Simulation summary

* initially clean Cu(111) with 1.5 O atoms added per nm², recoil ejection of Cu from the surface, Cu launched straight out along the surface normal, E_recoil = 6.243 eV, 9×Cu-Cu + 1×Cu-O bonds, 1.09 Å under the highest atom, A = 0.66 nm², T = 0 K, one run: r²SCAN molecular dynamics force on Cu at 114.45 fs (positive back toward the surface) 1.70 eV/Å, force on Cu at 156.45 fs (positive back toward the surface) 0.50 eV/Å